Within r2SCAN ΔSCF, a defect pair of a zirconium-site vacancy and substitutional tantalum on the zirconium site (V_Zr–Ta_Zr) in monoclinic ZrO2 (P2_1/c, monoclinic) (charge -3, atom: Ta with 7 O at 1.84 to 2.35 Å, part of the defect) (remark: such values missed their lab check, which had only other elements; the frozen core may make Ta's shifts 10 to 20% too large) is found to have a ΔE_B(Ta 4f) relative to Ta_Zr (q = +1) of -1.06 eV, an initial-state component of the Ta 4f XPS chemical shift, referenced to tantalum substituting for zirconium in the +1 charge state of -1.12 eV and a final-state component of the Ta 4f CLS (vs. Ta_Zr with q = +1) of 0.06 eV.